With r2SCAN with spin–orbit coupling, we obtain for holes in La3CuSnSe7 (space group P63) a maximum PF/τ at 300 K of 6.4 ×10¹⁰ W/(m K² s), a maximum PF/τ at 600 K of 12 ×10¹⁰ W/(m K² s) and a maximum PF/τ at 900 K of 13 ×10¹⁰ W/(m K² s).
With HSE06 with spin–orbit coupling, we obtain for negative charge carriers (e⁻) in ordered CdSn$_{0.5}$Ge$_{0.5}$P$_{2}$ (space group No. 82) a maximum PF/τ at 300 K of 1.6 ×10¹⁰ W/(m K² s), a maximum PF/τ at 600 K of 11 ×10¹⁰ W/(m K² s) and a maximum PF/τ at 900 K of 34 ×10¹⁰ W/(m K² s).
Calculations on positive charge carriers (holes) in TiSc$_{2}$CaO$_{6}$ (space group No. 146) with r2SCAN with spin–orbit coupling yield a maximum PF/τ at 300 K of 22 ×10¹⁰ W/(m K² s), a maximum PF/τ at 600 K of 28 ×10¹⁰ W/(m K² s) and a maximum PF/τ at 900 K of 28 ×10¹⁰ W/(m K² s).
With HSE06 with spin–orbit coupling, we obtain for negative charge carriers (e⁻) in CaBa$_{2}$P$_{2}$ (space group No. 14) a maximum PF/τ at 300 K of 6.9 ×10¹⁰ W/(m K² s), a maximum PF/τ at 600 K of 14 ×10¹⁰ W/(m K² s) and a maximum PF/τ at 900 K of 18 ×10¹⁰ W/(m K² s).
With r2SCAN with spin–orbit coupling, we obtain for electrons in TlBr (space group Cmcm) a peak relaxation-time-normalized power factor at 300 K with S at least 100 μV K⁻¹ in absolute value of 7.8 ×10¹⁰ W/(m K² s).
With HSE06 with spin–orbit coupling, we obtain for negative charge carriers (e⁻) in Ba$_{2}$YTaO$_{6}$ (barium yttrium tantalate) (space group No. 87) a maximum PF/τ at 300 K of 19 ×10¹⁰ W/(m K² s), a maximum PF/τ at 600 K of 55 ×10¹⁰ W/(m K² s) and a maximum PF/τ at 900 K of 90 ×10¹⁰ W/(m K² s).
Calculations on negative charge carriers (e⁻) in BaSeS$_{2}$ (space group No. 113) with r2SCAN with spin–orbit coupling yield a peak relaxation-time-normalized power factor at 300 K with S at least 100 μV K⁻¹ in absolute value of 3.8 ×10¹⁰ W/(m K² s).
With HSE06 with spin–orbit coupling, we obtain for positive charge carriers (holes) in Sn$_{2}$Pt$_{2}$NbSc (space group No. 31) a maximum PF/τ at 300 K of 6.8 ×10¹⁰ W/(m K² s), a maximum PF/τ at 600 K of 12 ×10¹⁰ W/(m K² s) and a maximum PF/τ at 900 K of 18 ×10¹⁰ W/(m K² s).
Calculations on positive charge carriers (holes) in MoS$_{2}$ (molybdenum disulfide) (space group No. 187) with HSE06 with spin–orbit coupling yield a maximum PF/τ at 300 K of 6.0 ×10¹⁰ W/(m K² s), a maximum PF/τ at 600 K of 20 ×10¹⁰ W/(m K² s) and a maximum PF/τ at 900 K of 39 ×10¹⁰ W/(m K² s).
Calculations on positive charge carriers (holes) in ordered Mg$_{0.25}$Zn$_{0.75}$Se (space group No. 121) with r2SCAN with spin–orbit coupling yield a maximum PF/τ at 300 K of 7.6 ×10¹⁰ W/(m K² s), a maximum PF/τ at 600 K of 27 ×10¹⁰ W/(m K² s) and a maximum PF/τ at 900 K of 53 ×10¹⁰ W/(m K² s).
With HSE06 with spin–orbit coupling, we obtain for positive charge carriers (holes) in TiCaN$_{2}$ (space group No. 59) a peak relaxation-time-normalized power factor at 300 K with S at least 100 μV K⁻¹ in absolute value of 5.1 ×10¹⁰ W/(m K² s) and a peak relaxation-time-normalized power factor at 600 K with S at least 100 μV K⁻¹ in absolute value of 28 ×10¹⁰ W/(m K² s).
Calculations on negative charge carriers (e⁻) in alpha-potassium octahydrotriborate with r2SCAN with spin–orbit coupling yield a maximum PF/τ at 300 K of 27 ×10¹⁰ W/(m K² s), a maximum PF/τ at 600 K of 46 ×10¹⁰ W/(m K² s) and a maximum PF/τ at 900 K of 55 ×10¹⁰ W/(m K² s).